Calculated properties

When NH3 adsorbate on a substrate-free WSe2 monolayer (associative (non-dissociative) adsorption at 0.66 nm⁻²) is calculated with rev-vdW-DF2//r2SCAN+rVV10 (remark: not checked against measurements), the adsorption energy (negative if bound) is -0.15 eV.
When a surface N atom (bonded to 5 Ti, and to Ru of the adsorbate; 0.1 Å below the adsorbate-free surface's top heavy atom) beside intact adsorbed RuO4 on bare TiN(100) (coverage 0.86 per nm²) is calculated with r2SCAN ΔSCF on r2SCAN+rVV10 geometries (remark: its lab check passed, but had no case like this; partly dissociated, with a bond stretched by over 18%), the core-level N 1s binding energy (from the Fermi level, calibrated to one measured line) is 397.43 eV, the core-level N 1s binding-energy shift (relative to the substrate's own line) is 0.21 eV, the initial-state part of the N 1s shift (relative to the substrate's own line) is 0.26 eV and the final-state (screening) part of the N 1s shift (relative to the substrate's own line) is -0.05 eV.
When CHOH* dissociation into COH* and H* on the Si-terminated C49-TiSi2(021) surface (a < c < b) is calculated with optB88-vdW//rev-vdW-DF2 (remark: the same calculation in rev-vdW-DF2 missed its lab check), the activation barrier from the adsorbed reactant is 0.91 eV.
When W substituting for Ir at the Σ3 (111)[1-10] symmetric tilt grain boundary in CsCl-type IrAl (most stable site, one solute atom per 0.62 nm²) is calculated with DFT (r2SCAN), the shortest W-Ir distance from the solute is 2.41 Å, the shortest W-Al distance from the solute is 2.62 Å, the Bader charge of the W solute is -1.21 e, the Hirshfeld magnetic moment of the W solute is 0.00 μB and the Voronoi volume of the W solute is 15.2 Å³.
We ran RPBE//rev-vdW-DF2 on the reaction MoCl5(g) + 13/4 SiH3Cl(g) → MoSi2(s) + 5/4 SiCl4(g) + 13/4 H2(g) + 13/4 HCl(g) (remark: this method missed its lab check, putting depositions too far uphill) and found that its electronic reaction energy is -2.13 eV, its reaction free energy with each gas at 1 bar (200 °C) is -3.82 eV, its reaction free energy with each gas at 1 bar (300 °C) is -4.14 eV and its reaction free energy with each gas at 1 bar (400 °C) is -4.47 eV.
We ran r2SCAN on HSE06 geometries on the N–Si complex (N_i–Si_Hf) in monoclinic hafnium(IV) oxide (charge 0, spin 1/2, about C1 symmetry, nucleus: Hf with 7 O at 2.00 to 2.19 Å, 3.07 Å from the atom with the most spin) (remark: this charge is never the stable one; the isotropic part lacks core polarization) and found that its isotropic ¹⁷⁷Hf hyperfine coupling a is 19.5 MHz and its axial ¹⁷⁷Hf hyperfine coupling b (A∥ = a + 2b) is 2.44 MHz.
When the reaction SiMe2Cl2 → SiMe2Cl* + Cl* (SiMe2Cl2 = dichlorodimethylsilane) on amorphous Al2O3 with 7.2 OH per nm² (1.11 nm² cell, gas at 10 Pa) is calculated with transition-state theory on rev-vdW-DF2//r2SCAN+rVV10 (remark: this method missed its lab check on sticking probabilities; a lower path may exist; a product has no bond to the surface, and might desorb; one patch of a glass that a learned potential made; the product can fall back, so it assumes a further step that takes 1 s; the slab has a lower form; with estimated vibrations), the log10 of the net rate per site in s⁻¹, ignoring competing reactions (150 °C) is -6.0, the log10 of the net rate per site in s⁻¹, ignoring competing reactions (250 °C) is -5.0, the log10 of the net rate per site in s⁻¹, ignoring competing reactions (350 °C) is -4.5 and the log10 of the net rate per site in s⁻¹, ignoring competing reactions (450 °C) is -5.3.
We ran a collision-limit estimate on PBE0-D3(BJ) on the gas-phase reaction Si(tBu)Cl3 → SiCl3 + tBu (remark: not checked against measurements) and found that its log10 of an upper bound on the high-pressure rate constant in s⁻¹ (200 °C) is -16.2, its log10 of an upper bound on the high-pressure rate constant in s⁻¹ (300 °C) is -9.8 and its log10 of an upper bound on the high-pressure rate constant in s⁻¹ (400 °C) is -5.3.
When Cu(111) slab, initially bare, with Cl surface coverage of 6.1 atoms per square nanometre (0.66 nm^2 surface supercell) is calculated with r2SCAN+rVV10, the mean Bader charge (added Cl bonded to 3 Cu, in an fcc hollow) is -0.52 e and the mean Cl-Cu bond length (added Cl bonded to 3 Cu, in an fcc hollow) is 2.359 Å.
We ran r2SCAN+rVV10 on rescaled rev-vdW-DF2 geometries on one phosphorus atom incorporated on the niobium sublattice of NbSi2 at 3.3 Å below the silicon-terminated (10-12) face (phosphorus relaxes away from the ideal site) (remark: the same calculation in rev-vdW-DF2 missed its lab check on pure metals; metastable, as a structure with a displaced host atom lies lower) and found that its substitution energy (P taken from gaseous PH3 minus 3/2 H2, Nb returned to solid Nb) is 3.52 eV.
When Mo(C6H6)2 adsorbed on a full inhibitor layer of (dimethylamino)trimethylsilane (bound by SiMe3(NMe2) → SiC5H14N* + ½ H2; 2.0 per nm²) on clean W(110) surface (simulation cell cross-section 1.48 nm²) is calculated with r2SCAN+rVV10 (remark: not checked against measurements; a structure isn't fully relaxed; it binds more strongly between the inhibitors; the adsorbed precursor has a lower state, perhaps behind a barrier), the molecular adsorption energy (negative if bound) is -0.53 eV.
We ran rev-vdW-DF2 on the band of the O-H stretch of OH bonded to Si (the lower in wavenumber of 2 such; one mode per cell) on amorphous Si2N2O surface carrying 1.7 × 10¹⁴ NH2, 3.4 × 10¹⁴ OH and 3.4 × 10¹⁴ NH per cm² (supercell cross-section 1.2 nm²) (remark: one small patch, and a learned potential made the glass) and found that its mean length of the stretching bonds is 0.978 Å.
We ran scalar-relativistic r2SCAN on an isolated pair of neutral Y and Xe atoms (lowest electronic state found, positive if the Xe end is positive) and found that its dipole moment (2.4 Å apart) is 2.50 D, its dipole moment (2.6 Å apart) is 2.77 D, its dipole moment (2.8 Å apart) is 2.84 D, its dipole moment (3 Å apart) is 2.69 D, its dipole moment (3.25 Å apart) is 2.31 D and its dipole moment (3.5 Å apart) is 1.82 D.
We ran r2SCAN ΔSCF on r2SCAN+rVV10 geometries on a B atom (bonded to 3 H, and to N of the surface) of intact adsorbed BH3 on β-Si3N4 (0001) facet functionalized with NH2 at 6.0/nm² and NH at 6.0/nm² (at a coverage of 0.67/nm²) (remark: not checked against measurements) and found that its core-level B 1s binding-energy shift (relative to B bonded to 3 H in gaseous BH3) is -5.83 eV, its initial-state part of the B 1s shift (relative to B bonded to 3 H in gaseous BH3) is -3.19 eV and its final-state (screening) part of the B 1s shift (relative to B bonded to 3 H in gaseous BH3) is -2.64 eV.
When an In atom (bonded to 6 O at 2.08 to 2.27 Å) in amorphous In-Ga oxide (In:Ga = 3:1) (defect-free, quenched sample 3) is calculated with HSE06 on r2SCAN geometries (remark: such values missed their lab check, which had only other elements; a learned potential made the glass), the quadrupole coupling C_Q of ¹¹⁵In is 189 MHz.
We ran ωB97X-D3(BJ) on gaseous AsMe2(iPr) (name: isopropyldimethylarsine) and found that its zero-point energy is 4.602 eV.
When gaseous SiMe3(iPr) (name: isopropyltrimethylsilane) is calculated with binary-encounter-Bethe (BEB) theory on Hartree-Fock orbitals with an ωB97M-V threshold (remark: not checked against measurements), the total electron-impact ionization cross section at 10 eV is 0.0699 Å², the total electron-impact ionization cross section at 12 eV is 0.477 Å², the total electron-impact ionization cross section at 15 eV is 1.98 Å², the total electron-impact ionization cross section at 20 eV is 6.70 Å², the total electron-impact ionization cross section at 30 eV is 13.5 Å² and the total electron-impact ionization cross section at 50 eV is 19.0 Å².
We ran scalar-relativistic MP2 on an isolated neutral N–Rb atom pair (for the lowest-energy unrestricted determinant found) (remark: unlike r2SCAN's) and found that its net number of unpaired spins (1.8 Å apart) is 0.00.
We ran RPBE ΔSCF on r2SCAN+rVV10 geometries on an Al atom (in C3H9AlN; bonded to N, and to 3 Ir of the surface) of reacted AlH3(NMe3) (split into C3H9AlN (on Ir) and 3 × H (on Ir)) on clean Ir(111) surface (at a coverage of 0.98/nm²) (remark: its lab check passed, but had no case like this; its calibration, in a metal, may not carry over; other products may be lower) and found that its core-level Al 2p3/2 binding energy (from the Fermi level, calibrated to one measured line) is 73.62 eV.
We ran r2SCAN-D4//ωB97X-D3(BJ) on electron-impact cracking of RhFCl2 gas to RhCl2⁺ + F + 2e⁻ (remark: not checked against measurements; a ground state's spin is unsure) and found that its thermochemical threshold energy at 0 K is 13.02 eV.
We ran PBEsol ΔSCF on r2SCAN geometries on the O–P complex (O_i–P_Ge) in zinc blende SiGe (an ordered alloy, charge +1, atom: Si with 1 O at 1.60 Å, 1 P at 2.32 Å and 2 Ge at 2.39 Å, 1.6 Å from the defect) (remark: such values missed their lab check; one k-point can split like atoms by about 0.3 eV; the frozen core may make Si's shifts 10 to 20% too large) and found that its core-level Si 2p binding-energy shift (relative to the perfect crystal) is 1.05 eV.
When tris(acetylacetonato)ruthenium adsorbed on a full inhibitor layer of acetic acid (bound by AcOH + OH* → C2H3O2* + H2O; 3.4 per nm²), less one molecule per cell, on a-SiO2 with a surface OH coverage of 4.1 per nm² (simulation cell cross-section 1.45 nm²) is calculated with rev-vdW-DF2//r2SCAN+rVV10 (remark: not checked against measurements; crowded by its periodic images; one patch of a glass that a learned potential made; the slab has a lower form), the molecular adsorption energy (negative if bound) is -1.03 eV.
When Co diffusion via vacancies in molybdenum monophosphide (space group P-6m2) (replacing molybdenum, with a molybdenum-site vacancy as its partner) is calculated with DFT (r2SCAN) (remark: not checked against measurements), the solute-vacancy binding energy (positive if they attract) is 0.12 eV.
When magnesium-doped GaAs (F-43m) with a dopant concentration of 6.9×10²⁰ atoms/cm³ (3.12% of the gallium replaced) (periodic charge-neutral doping, pristine r2SCAN lattice constants, SOC not included) is calculated with HSE06 on r2SCAN geometries (remark: not checked against measurements), the band velocity relative to the undoped band's (corrected for the array's band folding, at the Fermi surface) is 0.97, the spectral weight kept by the unfolded band (at the Fermi surface) is 95 %, the share of the band on Mg (at the Fermi surface) is 0.6 % and the share of the band on the replaced atom before doping (at the Fermi surface) is 0.9 %.
When SiHF* → SiF* + H* on Co/Si-terminated CoSi(100) is calculated with harmonic transition-state theory on rev-vdW-DF2 (remark: this method missed its lab check on barriers), the log10 of the forward rate constant in s⁻¹ (200 °C) is 11.3, the log10 of the forward rate constant in s⁻¹ (300 °C) is 11.7, the log10 of the forward rate constant in s⁻¹ (400 °C) is 11.9 and the log10 of the backward rate constant in s⁻¹ (300 °C, per site at unit coverages) is 12.9.
When an O vacancy near the interface of amorphous Al2O3 on bixbyite In2O3(001) (2.4 Å into the bixbyite In2O3 from interface 1, total charge 0, reaction: the O vacancy + H2 → 2 H on its cations) is calculated with r2SCAN+rVV10 (remark: one path at one site in one model; the products have a lower arrangement; not checked against measurements), the energy of the final state relative to the neutral site alone and H2 in the gas is 0.45 eV.
We ran r2SCAN+rVV10 on one tin atom on a suspended hexagonal BN single layer with a four-atom nanopore centred on a missing B site, its three neighbours also missing (at the site where it adsorbs) (remark: this method missed its lab check) and found that its distance from the sheet's mid-plane is 1.78 Å.
We ran rev-vdW-DF2 on the CO2* → CO* + O* step on an Ru(0001) surface pre-dosed with 9.8 CO per nm² (cell cross-section 1.02 nm^2) (remark: this method missed its lab check on clean surfaces' barriers; the barrier may be too high, as the path starts above the reactants' lowest state) and found that its activation barrier from the adsorbed reactant is 0.73 eV and its reverse activation barrier from the separately adsorbed products is 1.35 eV.
When gaseous InMe2Br (name: bromodimethylindium) is calculated with binary-encounter-Bethe (BEB) theory on Hartree-Fock orbitals with an ωB97M-V threshold (remark: not checked against measurements), the total electron-impact ionization cross section at 70 eV is 14.0 Å², the total electron-impact ionization cross section at 100 eV is 13.4 Å², the total electron-impact ionization cross section at 200 eV is 10.6 Å², the total electron-impact ionization cross section at 500 eV is 6.25 Å² and the total electron-impact ionization cross section at 1000 eV is 3.81 Å².
When Si-substituted anatase TiO2 (1 Si on Ti sites per 8 formula units) (+2% biaxially strained (101) film, Cm structure) is calculated with DFT-LDA (remark: not checked against measurements), the strain energy relative to the stress-free cell is 25.7 meV per formula unit and the mean in-plane stress (positive if tensile) is 6.2 GPa.
When the etch step (*Si)SiF3 + HF(g) + HF(g) → *SiH + HF(g) + SiF4(g) (HF breaking the last Si-Si back bond, with a second HF as the proton's relay; once the site has reacted with 2 HF) on mono-H-terminated Si(111), one H per top-layer Si (1.15 nm^2 surface supercell) is calculated with ωB97M-V//r2SCAN+rVV10 (remark: not checked against measurements), the co-adsorption energy of both molecules before reaction (negative if bound) is -0.61 eV, the reaction energy (from the separated reactants to the separated products) is -1.70 eV, the reaction energy (from the separated reactants to the adsorbed products, before desorption) is -2.21 eV and the desorption energy of both gaseous products is 0.52 eV.
When a wurtzite ZnO(0001) film sandwiched between Si-terminated CoSi2(111) electrodes under short-circuit conditions (8 cation planes thick, fluorite-type CoSi2 strained to fit the film, abrupt single-domain model, at the interface that the polarization points away from) is calculated with r2SCAN+rVV10 (remark: not checked against measurements; an electrode reconstructed), the areal density of contacts from the film's O to the electrode's Si is 8.3 per nm², the shortest length of contacts from the film's O to the electrode's Si is 1.77 Å, the mean length of contacts from the film's O to the electrode's Si is 1.77 Å, the areal density of contacts from the film's O to the electrode's Co is 2.8 per nm², the shortest length of contacts from the film's O to the electrode's Co is 2.06 Å and the mean length of contacts from the film's O to the electrode's Co is 2.06 Å.